In2Al2SbAs3 (P-4m2), -1.5% uniaxial strain along [001] / SCAN0 / calculated energy band gap 1.96 eV